Compound & Space group & System & Method & Remark & Result \\
\hline
SiH$_3$OC(CH$_3$)(CHC(CH$_3$)(O))(ads) → SiH$_2$OC(CH$_3$)(CHC(CH$_3$)(O))(ads) + H(ads) on Cu(111) & - & - & rev-vdW-DF2 & this method missed its lab check; it probably has a faster way to split & E$_{TS}$ − E(gas-phase reactant) -0.68 eV \\
Al3 cluster adsorbed on clean ZrN(100) & - & minimum-energy configuration found, non-reacted with the surface & PBEsol & the same calculation in r2SCAN+rVV10 missed its lab check & cluster binding energy per atom vs. separated adatoms on the surface (positive = bound) 0.28 eV; energy required to detach a single atom from the cluster onto the bare surface as an isolated adatom 0.29 eV; E$_{form}$ per atom (vs. bulk metal) 0.16 eV; E$_b$ = (E$_{slab}$ + n E$_{atom}$ − E$_{cluster}$/slab)/n 3.65 eV \\
a free-standing (110) film of 6 cation layers cut from tetragonal (P42/nmc) Hf0.5Zr0.5O2 & - & indexed on a 3.6 × 3.6 × 5.2 Å cell, Hf and Zr in alternate planes, with 2 NH3 taken up on each face per 26 Å² cell & r²SCAN on r²SCAN+rVV10 geometries & not checked against measurements; it may have no barrier to the lower form; only metastable & E$_{surf}$ (mean of both faces, relative to the crystal and free NH3 at 0 K) 0.94 J/m²; formation energy relative to monoclinic P21/c bulk and gas-phase NH$_3$ at 0 K 371.1 meV per cation; integral adsorption energy per NH$_3$, starting from the uncovered film (negative for exothermic uptake) -0.800 eV \\
Si(111) capped by a monolayer of H, one on each topmost Si & - & etch step H2O2(g) → H2O (near the surface, with no covalent bond to it) + O (on its neighbour Si and the site's own Si), with the surface's Si-Si (the named bond) parted (the first reaction of H2O2 near the Si-Si back bond of (*Si)2SiF2; once the site has reacted with 1 HF), 1.15 nm² supercell & transition-state theory on RPBE//r²SCAN+rVV10 & r2SCAN+rVV10 missed its lab check on barriers; another bond may react more easily & log10 of the reaction rate per free site (s⁻¹) from the gas at 1 Torr and 25 °C -9.3; log10 of the reaction rate per free site (s⁻¹) from the gas at 1 Torr and 250 °C -4.6; log10 of the reaction rate per free site (s⁻¹) from the gas at 1 Torr and 600 °C -2.0 \\
CoSi$_2$(111) (bare, Si-Co-Si termination) & - & surface Si atom (bonded to 3 Co and 3 Si, and to C of the adsorbate; level with the adsorbate-free surface's top heavy atom; one of 2 alike) beside reacted AlMe3 (split into CH3Al (on Co and Si) and 2 × CH3 (on Si)), surface concentration Γ = 0.91 nm⁻² & r²SCAN+rVV10 & other products may be lower & shortest Si–Co bond length 2.33 angstrom; distance from Si to its farthest bonded Co neighbor 2.36 angstrom; min. Si-Si bond distance 2.55 angstrom; maximum Si–Si bond length 2.58 angstrom; Si–C bond length to the adsorbate 1.89 angstrom \\
amorphous In-Ga-Zn oxide (In:Ga:Zn = 10:1:1) & - & O atom (neighbours In at 2.12 Å (which has 6 O), In at 2.19 Å (6 O), In at 2.20 Å (6 O)), defect-free, quenched sample 1, 1 eV broadening, energy scale calibrated to ZnO's measured peak & r²SCAN with a full core hole & such values missed their lab check; a learned potential made the glass & O K-edge onset energy (σ = 0.25 Mb) 531.15 eV; center of gravity of the O K-edge absorption from 528 to 548 eV 538.19 eV; position of the 1st of 3 absorption peaks at the O K edge 533.2 eV; O K-edge absorption peak energy (2nd of 3 peaks) 536.9 eV; hν at O K-edge XAS peak 3 of 3 540.3 eV \\
gas-phase dissociation OsMe3 → OsMe2 + CH3 & - & - & B2GP-PLYP-D3(BJ)//ωB97X-D3(BJ) & not checked against measurements & bond dissociation energy (BDE) at 0 K 2.62 eV \\
wurtzite-type Al$_{0.75}$Sc$_{0.25}$N with indium substituted on 4.17% of the cation sites & - & unstressed single-domain crystal, disorder represented by a single Al$_{34}$Sc$_{12}$In$_2$N$_{48}$ quasirandom cell & r2SCAN & the same calculation in r2SCAN+rVV10 missed its lab check & piezoelectric coefficient d$_{33}$ 12.7 pm/V; piezoelectric coefficient d$_{31}$ -4.9 pm/V; piezoelectric coefficient d$_{15}$ -2.7 pm/V; d$_{33,f}$ with in-plane substrate clamping, along c 8.00 pm/V \\
gaseous CoI(CO)2 & - & name: dicarbonyliodocobalt & CCSD(T)//ωB97X-D3(BJ) & not checked against measurements; a ground state's spin is unsure & adiabatic ionization energy 8.49 eV \\
interstitial F in amorphous In-Zn oxide (In:Zn = 1:1) & - & at a site where it rests at charge -1 as a fluoride ion, with F bonded to In at 2.10 Å, Zn at 2.44 Å, In at 2.45 Å, Fermi level at the conduction band minimum, against ½F2 & HSE06 & a learned potential made the glass; not checked against measurements; one site in one model & formation energy in charge state -1 -3.07 eV \\
bare Ir(111) surface & - & surface Ir atom (bonded to 9 Ir, and to O of the adsorbate; level with the adsorbate-free surface's top heavy atom) beside intact adsorbed MeOH, surface concentration Γ = 0.98 nm⁻² & r²SCAN+rVV10 & - & min. Ir-Ir bond distance 2.69 angstrom; maximum Ir–Ir bond length 2.73 angstrom; Ir–O bond length to the adsorbate 2.23 angstrom \\
bare C54-phase TiSi$_2$(001) & - & surface Ti atom (bonded to 4 Si, and to 2 O and Ru of the adsorbate; level with the adsorbate-free surface's top heavy atom) beside reacted RuO4 (split into O3Ru (on Si and Ti) and O (on Si and Ti)), surface concentration Γ = 0.64 nm⁻² & PBEsol ΔSCF on r²SCAN+rVV10 geometries & its lab check passed, but had no case like this; the thin slab distorts; the surface is metastable, as it has a lower form; other products may be lower & Ti 2p3/2 relative binding energy (substrate line set to zero) 0.91 eV \\
gas-phase dissociation TiCl(OEt) → TiCl + OEt & - & - & ωB97M-V//ωB97X-D3(BJ) & not checked against measurements; unsure, as CCSD(T) disagrees; a structure keeps a stray imaginary mode & bond dissociation energy (BDE) at 0 K 4.72 eV \\
gas-phase reaction MoF5(NiPr2) → MoF5 + NiPr2 & - & - & a collision-limit estimate on CCSD(T)//PBE0-D3(BJ) & not checked against measurements & maximum possible log10 k∞ at 200 °C, k∞ in s⁻¹ -3.3; maximum possible log10 k∞ at 300 °C, k∞ in s⁻¹ 0.9; maximum possible log10 k∞ at 400 °C, k∞ in s⁻¹ 3.8 \\
C15 Al2Ca & Fd-3m & r2SCAN structure & r²SCAN + Boltzmann transport with a constant mean free path & not checked against measurements & transverse orbital magnetoresistance Δρ/ρ at Bλ = 100 T nm (averaged over three axes) 1.6 %; transverse orbital magnetoresistance Δρ/ρ at Bλ = 1000 T nm (averaged over three axes) 46 %; longitudinal orbital magnetoresistance Δρ/ρ at Bℓ = 100 T nm, averaged over three axes 0.69 %; longitudinal orbital magnetoresistance Δρ/ρ at Bℓ = 1000 T nm, averaged over three axes 13 % \\
Mo & Im-3m, no. 229 & self-supporting film (orientation (100), thickness 1.1 nm), thickness of 7 atomic planes & RPBE on rescaled r²SCAN geometries & this method missed its lab check on elements' work functions & WF 3.72 eV \\
InGaZnO$_4$ (amorphous, 6.9 surface OH per nm²) & - & surface Ga atom (bonded to 3 O, and to F of the adsorbate; 1.5 Å below the adsorbate-free surface's top heavy atom) beside reacted NF3 (split into FNO (with O from the slab, with no bond to the surface), F (on Ga and Zn) and F (on Ga)), surface concentration Γ = 0.86 nm⁻² & PBEsol ΔSCF on r²SCAN+rVV10 geometries & its lab check passed, but had no case like this; one small patch, and a learned potential made the glass; the surface is metastable, as it has a lower form; its calibration, in a metal, may not carry over; other products may be lower & E$_B$(Ga 2p3/2) (adsorbate-free surface E$_{vac}$ = 0, calibrated to one experimental line) 1122.23 eV \\
Zr(NMe2)4 adsorbed on amorphous SiO2 with 4.1 OH per nm² & - & coverage 0.69 per nm², reacted: ZrC8H26N4 (with H2 from the surface, on O) & HSE06-D3//r²SCAN+rVV10 & the same calculation in r2SCAN+rVV10 missed its lab check; one small patch, and a learned potential made the glass; the surface is metastable, as it has a lower form; other products may be lower & adsorption energy with surface reaction, referenced to the gas-phase molecule (exothermic negative) -3.57 eV \\
In-Ga-Zn oxide (amorphous, 2:3:1 metal atomic ratio) & - & O atom (bonded to 3 Ga at 1.88 to 2.02 Å), pristine structure from quench run 2 & HSE06 on r²SCAN geometries & such values missed their lab check; a learned potential made the glass & ¹⁷O quadrupole coupling constant (C_Q) 5.35 MHz \\
polar o-ZrO$_2$ with 3.12% of the cations replaced by Be and 1.56% of the O sites left vacant as compensation & - & (111) epitaxial film, 0% biaxial strain, alloy modeled by one Zr$_{31}$BeO$_{63}$ SQS & PBEsol & not checked against measurements & calculated VBM–CBM gap (counting any defect levels) 3.61 eV \\
Na + V system (two neutral atoms in free space) & - & lowest-lying state found, unrestricted orbitals & scalar-relativistic CCSD(T) & unlike r2SCAN's & net unpaired electron count at an internuclear distance of 0.9 Å 0.00 \\
(Zn, Si)-codoped w-AlN with Zn on 16.7% and Si on 16.7% of cation sites & - & fully relaxed, single Al$_{32}$Zn$_8$Si$_8$N$_{48}$ SQS & HSE06 & this method missed its lab check & calculated VBM–CBM gap (counting any defect levels) 3.97 eV \\
gas-phase dissociative electron attachment e⁻ + Ta(OMe)4 → Ta(OMe)3⁻ + OCH3 & - & - & ωB97M-V//ωB97X-D3(BJ) & not checked against measurements & thermochemical onset at 0 K 4.15 eV \\
amorphous In-Ga oxide (In:Ga = 1:1) & - & O atom (bonded to 1 In and 2 Ga; 3.32 Å from the defect) at an O vacancy (charge +2; the missing O was bonded to 3 In; nearest metals In at 1.9 Å, In at 2.3 Å, In at 2.4 Å, In at 3.1 Å and Ga at 3.2 Å) & HSE06 on r²SCAN geometries & such values missed their lab check; a learned potential made the glass & ¹⁷O quadrupole coupling constant (C_Q) 4.71 MHz \\